Computed values

detailed balance with unit sticking on r2SCAN+rVV10//rev-vdW-DF2 run on CH3CH2CCH adsorbed on the Co/Si-terminated CoSi2(110) surface (remark: the same calculation in rev-vdW-DF2 missed its lab check on binding energies) finished: log10 k_des (s⁻¹) at 200 °C = -12.4, log10 k_des (s⁻¹) at 300 °C = -7.1, log10 k_des (s⁻¹) at 400 °C = -3.3
PBEsol run on supported Co_5 cluster on bare hex-La2O3(0001), most stable configuration found, no reaction with the surface (remark: the same calculation in r2SCAN+rVV10 missed its lab check) finished: energy gain per atom on clustering of isolated adatoms (positive if clustering is favourable) = 2.18 eV, dissociation energy for loss of one atom as an isolated adatom = 2.52 eV, energy per metal atom referenced to the bulk phase of the metal = 1.92 eV, mean adsorption energy per atom relative to free atoms (positive = exothermic) = 3.90 eV, reaction energy for dissociation into adsorbed fragments of 3 and 2 atoms = 2.53 eV
optB86b-vdW on r2SCAN geometries run on NbC [Fm-3m], interstitial Mn (remark: not checked against measurements) finished: dissolution energy of Mn, referenced to bulk Mn = 4.80 eV
harmonic transition-state theory on r2SCAN+rVV10//rev-vdW-DF2 run on surface reaction (CH3)2NNH2* → N(CH3)2* + NH2* on the (0001) facet of Ru precovered with 1.9 1,3-CHD nm⁻², 1.59 nm² cell, chd: 1,3-cyclohexadiene (remark: the same calculation in rev-vdW-DF2 missed its lab check on clean surfaces' barriers; any barrier to entering the layer is left out; may be too fast, as any rise to the separated fragments isn't counted) finished: log10(reaction probability per collision from the gas) at 300 °C, site blocking by the layer ignored = 0.0
RPBE//rev-vdW-DF2 run on the reaction Rh(CH2CHCHCH2)(Cp)* → Rh(Cp)* + CH2CHCHCH2* on Rh(111) precovered with 10.2 O per nm², 1.57 nm² cell (remark: an adsorbate's ring lies on the surface, and has nearly left its metal; DFT didn't follow the whole path; the reactant is unbound in this method, so this means little; the top lies below the separated reactants or products) finished: reaction barrier measured from the adsorbed reactant = -0.42 eV
LDA run on perovskite (BaZrO3)_8 cell with In occupying 1 and Ta occupying 1 of the Zr positions, lowest-energy arrangement found, stress-free, space group P-1, pseudocubic axes with a ≤ b ≤ c, single domain at 0 K, clamped strain (remark: the same calculation in r2SCAN+rVV10 missed its lab check; its symmetry isn't settled) finished: lowest eigenvalue of ε(0) = 44.9, intermediate principal static relative permittivity = 48.9, maximum static dielectric eigenvalue ε_max = 51.8
rev-vdW-DF2 run on CH3CH2I adsorbed on the (111) face of iridium after preadsorption of 1.9 C5H4CH3 groups per nm², surface cell area 1.61 nm² (remark: this method missed its lab check on clean surfaces; the clean surface's cell may differ in width) finished: ΔΔE_ads vs. clean surface (positive = weaker binding) = 0.21 eV
r2SCAN run on wurtzite BeO, nearest-neighbor Li_Be–Va_Be pair, charge-state-specific ground-state geometry (remark: the pair may not be bound; not checked against measurements) finished: lowest diagonal component of the elastic dipole tensor in its principal axes, for charge state -2 and a Fermi level at the valence band edge (positive if it swells the crystal) = -2.8 eV, median eigenvalue of Pij for q = -2 and EF = Ev (positive = lattice expansion) = 19.6 eV, elastic dipole tensor, max. principal value (q = -2, EF at VBM, > 0 for expansion) = 19.9 eV
rev-vdW-DF2 run on vanadium on W's site in free-standing monolayer WSi2N4 (remark: such values missed their lab check) finished: charge-state transition level (0/-1) referenced to the VBM = 0.49 eV, charge-state transition level (0/-1) under the CBM = 1.59 eV, defect level ε(0/-1) with respect to the vacuum level = -4.86 eV
RPBE//rev-vdW-DF2 run on reaction Co(tmeda)(C2H4)Cl* → Co(tmeda)Cl* + C2H4* on Co(0001), tmeda: tetramethylethylenediamine (remark: this method puts whole depositions too far uphill; a bond is so stretched that an adsorbate may be little more than its pieces; a pose with a barely broken bond is lower) finished: ΔE of reaction with adsorbates at infinite separation = -0.83 eV
DD-r2SCAN run on 4H-SiC [P63mc], Ga on Si's site next to interstitial H, on the quasi-cubic site of Si, net spin 1 μB at charge -1 and 0 μB at charge -2 (remark: one charge is never the lowest (negative U); the pair isn't bound at some charges) finished: charge-state transition level (-1/-2) referenced to the VBM = 1.75 eV, charge-state transition level (-1/-2) under the CBM = 1.75 eV
PBEsol ΔSCF on HSE06 geometries run on SiO2 on the {0001} faces of 4H-SiC (structural model 4), added F atom (bonded to 1 H at 0.94 Å; 1.7 Å into the amorphous SiO2 from the interface at the Si face (0001) of 4H-SiC) at a regular C-C bond with added F (charge +1; 0.2 Å into the 4H-SiC from the interface at the Si face (0001) of 4H-SiC) in a stack (remark: atoms' shifts narrowly missed their lab check; one small model of the interface; the passivant doesn't stay bonded at the defect; a bond of the stack has broken; the named bond stays whole, and another breaks) finished: F 1s BE (vs. 4H-SiC VBM, calibrated to one measured line) = 685.28 eV
HSE06 on r2SCAN geometries run on amorphous 1:3:6 indium-gallium-zinc oxide, O atom (bonded to 4 Zn; 2.89 Å from the defect) at an O vacancy with one H 3.6 Å away (charge -1; as H on metal; the missing O was bonded to 4 Zn; the metals nearest to the vacant site are Zn at 1.6 Å, In at 1.6 Å, Zn at 1.9 Å, Zn at 3.3 Å and Zn at 3.5 Å) (remark: such values missed their lab check; a learned potential made the glass; metals trap two of the electrons, and in HSE06 such forms are almost never as stable as charge +1) finished: electric quadrupole coupling constant C_Q of the O-17 nucleus = 2.35 MHz
HSE06 run on Hf1 O4 Zr1 [Pc, monoclinic], nearest-neighbor F_O–Ti_Hf pair, ordered alloy, lowest-energy configuration for each charge state (remark: the supercell may bias an open shell's anisotropy; not checked against measurements) finished: formation energy change ΔE_form at the VBM for defect charge -1 and a -1.5% hydrostatic change in cell volume = 51 meV, formation energy change ΔE_form at the VBM for defect charge -1 and a +1.5% hydrostatic change in cell volume = -47 meV, change in defect formation energy at -2% biaxial strain in the (001) plane for charge state -1, with the Fermi level at the VBM = 2 meV, change in defect formation energy at +2% biaxial strain in the (001) plane for charge state -1, with the Fermi level at the VBM = -37 meV, change in defect formation energy at -1% strain under uniaxial stress along [100], charge state -1, Fermi level at the VBM = -22 meV, change in defect formation energy at +1% strain under uniaxial stress along [100], charge state -1, Fermi level at the VBM = 18 meV
r2SCAN run on amorphous Ga-Zn-O with Ga:Zn = 5:1, O atom (bonded to 2 Ga and 2 Zn at 1.84 to 2.11 Å), defect-free, melt-quenched sample 8 (remark: such values missed their lab check; a learned potential made the glass) finished: electric quadrupole coupling constant C_Q of the O-17 nucleus = 2.49 MHz, EFG tensor asymmetry = 0.63
HSE06 run on Al7 N8 Sc1 [Cm, monoclinic], Au_Sc, chemically ordered alloy, elemental reservoirs (Δμi = 0 for all species) (remark: a hybrid suits this metal reservoir poorly; not checked against measurements) finished: ΔEf(q = -2) with the Fermi energy at the VBM = 13.83 eV
PBEsol run on Cl1 Na1 [Fm-3m, cubic], stretched along [110], otherwise unconstrained finished: tensile stress (true) at 1% extension = 0.35 GPa, tensile stress (true) at 2.5% extension = 0.81 GPa, tensile stress (true) at 5% extension = 1.58 GPa, tensile stress (true) at 7.5% extension = 2.27 GPa, tensile stress (true) at 10% extension = 2.89 GPa, tensile stress (true) at 12.5% extension = 3.44 GPa
HSE06-D3(BJ) run on OH/H-terminated AlN(10-10) (one OH on each surface Al, one H on each surface N), band of the antisymmetric Al-N stretch of NH bonded to three Al (one mode per cell) at the reacting site before the step O-H* + HfCl4 → O-HfCl3* + HCl, cell area 0.9 nm² (remark: less sure, as it couples to atoms that were held) finished: harmonic vibrational wavenumber ν̃ = 661 1/cm
ωB97M-V/SMD//B3LYP-D4 with no outer waters run on the aqueous conversion of [Bi(C6H6O7)(H2O)5]⁺ (distorted dodecahedral, singlet, ligand bound by 1 alcohol OH and 2 carboxyl O, protonated at carboxyl O and coordinated alcohol O) to [Bi(C6H6O7)(H2O)3]⁺ (pentagonal pyramidal, singlet, ligand bound by 1 alcohol OH and 2 carboxyl O, protonated at carboxyl O and coordinated alcohol O), balanced by liquid water; ligand, in any protonation state: citrate (remark: not checked against measurements) finished: standard free energy change ΔG° at 25 °C = -2.7 kJ/mol
r2SCAN run on Ca1 F2 [Fm-3m, cubic], cleavage fracture on (100) planes, fluorite-type structure, symmetric cut through a split atomic plane, F-terminated on both sides (remark: this cut was chosen for its relaxed work, and a flat one may break fewer bonds) finished: cohesive stress at a rigid separation of 0.15 Å = 9.58 GPa, cohesive stress at a rigid separation of 0.3 Å = 15.5 GPa, cohesive stress at a rigid separation of 0.45 Å = 18.3 GPa, cohesive stress at a rigid separation of 0.6 Å = 19.0 GPa, cohesive stress at a rigid separation of 0.8 Å = 17.8 GPa, cohesive stress at a rigid separation of 1.05 Å = 14.6 GPa
G0W0@ωB97X-D3(BJ)//ωB97X-D3(BJ) run on gaseous Zr(OtBu), name: (tert-butoxo)zirconium (remark: not checked against measurements) finished: electron binding energy of occupied level 13, numbered downward from the highest with degenerate levels taken together = 24.9 eV, electron binding energy of occupied level 14, numbered downward from the highest with degenerate levels taken together = 30.0 eV, electron binding energy of occupied level 15, numbered downward from the highest with degenerate levels taken together = 36.3 eV, electron binding energy of occupied level 16, numbered downward from the highest with degenerate levels taken together = 37.6 eV
r2SCAN+rVV10 run on otherwise hydrogen-covered germanium (110) surface, reaction Br* + H* → HBr(g) (recombinative desorption) at two top atoms that face each other across a trough (Ge-Br and Ge-H), 1.36 nm² surface cell (remark: not checked against measurements) finished: reaction energy with products at infinite separation = 2.56 eV, reaction energy to the adsorbed products, before desorption = 2.26 eV, product desorption energy = 0.30 eV
G0W0@ωB97X-D3(BJ)//ωB97X-D3(BJ) run on gaseous Hf(NHtBu)(OMe)3, name: (tert-butylamido)trimethoxohafnium (remark: not checked against measurements) finished: electron binding energy of occupied level 1, numbered downward from the highest with degenerate levels taken together = 8.3 eV, electron binding energy of occupied level 2, numbered downward from the highest with degenerate levels taken together = 9.9 eV, electron binding energy of occupied level 3, numbered downward from the highest with degenerate levels taken together = 10.2 eV, electron binding energy of occupied level 4, numbered downward from the highest with degenerate levels taken together = 10.5 eV, electron binding energy of occupied level 5, numbered downward from the highest with degenerate levels taken together = 10.9 eV, electron binding energy of occupied level 6, numbered downward from the highest with degenerate levels taken together = 11.1 eV
RPBE//rev-vdW-DF2 run on chd adsorbed on Mo(110) precovered with 2.3 (EtCp) per nm², 1.75 nm² cell, chd: 1,3-cyclohexadiene (remark: the same calculation in rev-vdW-DF2 missed its lab check on clean surfaces) finished: E_ads (negative if bound) = 1.33 eV